Calculations on Au5Cr (No. 65) (-3.6% strain applied along the [010] axis) with PBEsol+DMFT yield a largest paramagnetic-state d-shell local moment at long times of 4.438 Bohr magnetons and a highest instantaneous on-site magnetic moment of the d electrons of 4.505 Bohr magnetons.